[hybrid DFT (HSE06)] kesterite-type Cu₂ZnGeTe₄, Nb substituting for Cu (NbCu) (site 2 of 2), 1/8 substitution (remark: doubtful: the moment doesn't fit the electron count, so bands are partly filled on this k-mesh): calculated occupied-unoccupied gap = 0.000 eV, net spin magnetisation per cell = 1.75 μ_B, highest spin moment of any atom = 1.211 μ_B
[hybrid DFT (HSE06)] Ga₅AlP₃Sb₃ (Pmm2), neutral Ga vacancy (VGa) (site 4 of 5), 24-atom supercell: calculated occupied-unoccupied gap = 0.000 eV
[DFT-PBEsol] Cs₂NiBrCl₅ (I4mm), Te substituting for Br (TeBr), 1/4 substitution: calculated occupied-unoccupied gap = 0.000 eV
[DFT (LDA)] pyrite-type lead dioxide, In substituting for Pb (InPb), 1/8 substitution: calculated occupied-unoccupied gap = 0.000 eV
[DFT (r2SCAN)] double perovskite cesium sodium bismuth chloride, S substituting for Cl (SCl), 1/18 substitution (remark: doubtful: the cell's symmetry or starting geometry may have kept it from a lower structure): calculated occupied-unoccupied gap = 0.000 eV
[hybrid DFT (HSE06)] 6H-ZnS (P63mc), Si substituting for S (site 1 of 3), 1 in 24: calculated occupied-unoccupied gap = 0.000 eV
[DFT-PBEsol] hexagonal tungsten trioxide (P6/mmm), Cu substituting for W (CuW), dopant: Cu, 11.1% (remark: doubtful: the moment doesn't fit the electron count, so bands are partly filled on this k-mesh): calculated occupied-unoccupied gap = 0.000 eV
[TPSSh] barium chromate (I4₁/amd), Cs substituting for Ba (CsBa), 1/6 substitution: calculated occupied-unoccupied gap = 0.000 eV
[hybrid DFT (HSE06)] Ruddlesden–Popper Ba₃Sn₂O₇, vanadium substituting for Sn, 1/4 substitution: calculated occupied-unoccupied gap = 2.997 eV, net spin magnetisation per cell = 1 μ_B, highest spin moment of any atom = 0.984 μ_B
[mBEEF] Sc₂InN₃ (Pmmm), neutral N vacancy (VN) (site 4 of 4), 48-atom supercell: calculated occupied-unoccupied gap = 0.000 eV
[hybrid DFT (HSE06)] SrTi₂Nb₂O₆ (Cmmm), N substituting for O (NO) (3-fold site), 1/18 substitution: calculated occupied-unoccupied gap = 0.000 eV
[DFT (r2SCAN)] In₂Ga₄P₃Sb₃ (P3m1), neutral In vacancy (VIn) (next to 3 P and 1 Sb), 48-atom supercell (remark: doubtful: the moment doesn't fit the electron count, so bands are partly filled on this k-mesh): calculated occupied-unoccupied gap = 0.000 eV
[MN15] digallium pentatelluride (I4/m), S substituting for Ga (SGa), 1/8 substitution: calculated occupied-unoccupied gap = 1.467 eV, net spin magnetisation per cell = 0.999 μ_B, highest spin moment of any atom = 0.546 μ_B
[PBE0] Sb2Se2Te (R3m), Si substituting for Te, 25% Si (remark: doubtful: the run may have ended in a false, metastable or unconverged electronic or spin state): calculated occupied-unoccupied gap = 0.000 eV
[hybrid DFT (HSE06)] Ca2Ta2O7 (Fd-3m), Fe substituting for Ca, 1 in 8: calculated occupied-unoccupied gap = 2.578 eV, net spin magnetisation per cell = 4 μ_B, highest spin moment of any atom = 3.647 μ_B
[OFR2] HfPt₂S₃Se₃ (P3m1), Br substituting for S (BrS) (site 1 of 3), 1/12 substitution: calculated occupied-unoccupied gap = 0.000 eV
[hybrid DFT (HSE06)] In₇AlAs₅Sb₃ (Pm), Ge substituting for Sb (GeSb) (site 1 of 3), 1/6 substitution: calculated occupied-unoccupied gap = 0.000 eV
[DFT (LDA)] Ge₆S₃SeTe₂ (P1), Sb substituting for Te (SbTe) (site 1 of 2), 1/4 substitution: calculated occupied-unoccupied gap = 0.000 eV
[hybrid DFT (HSE06)] AgHg₂InTe₄ (I4̄2m), Bi substituting for Te (BiTe), 1/16 substitution (remark: doubtful: the moment doesn't fit the electron count, so bands are partly filled on this k-mesh): calculated occupied-unoccupied gap = 0.000 eV, net spin magnetisation per cell = 0.753 μ_B, highest spin moment of any atom = 0.164 μ_B
[DFT (LDA)] rock-salt tin selenide (Fm3̄m) (remark: doubtful: the k-points may have missed a band edge, or a crossing of bands): calculated occupied-unoccupied gap = 0.039 eV
[vdW-DF3-opt2] In₇GaP₆Sb₂ (Cm): calculated occupied-unoccupied gap = 0.076 eV
[vdW-DF3-opt1] BiSb₂Te₃ (P3̄m1), I substituting for Te (ITe) (next to 3 Sb), 1/18 substitution: calculated occupied-unoccupied gap = 0.000 eV
[DFT (LDA)] Si₃Ge₂Sn (Cm): calculated occupied-unoccupied gap = 0.000 eV
[GAM] Cu₂HgSiSe₂Te₂ (C2): calculated occupied-unoccupied gap = 0.034 eV